Simulation summary

formula	space group	theory	softest optical mode frequency at q = 0 (negative if unstable) [cm-1]
MgTiNi2Bi2	R3m	MACE-MPA-0 (machine-learned potential)	65.39
GeSSe	P3m1, no. 156	PBE+D3(BJ)	151.2
Nb2MoCN2	P-6m2, no. 187	GGA-PBE	155.3
BaAg2TiS4	I222	DFT-LDA	38.76
Cd5S2Se2Te	I-4m2, no. 119	MACE-MPA-0 (machine-learned potential)	31.16
TiVO4	P-421m	SevenNet-0 (machine-learned potential)	-112.8
InGaSb2	P3m1, no. 156	GGA-PBEsol	30.92
Ta2Nb2CN3	C2/m, no. 12	MACE-MPA-0 (machine-learned potential)	128.3
RhCuAl4	I422, no. 97	PET-OMAD-S (machine-learned potential)	130.4
PdAuSn8	C222, no. 21	PET-OMat-S (machine-learned potential)	34.52
ZrTiN2O	Cc, no. 9	GGA-PBE	146.8
InAlO3	C2/m, no. 12	GGA-PBEsol	77.28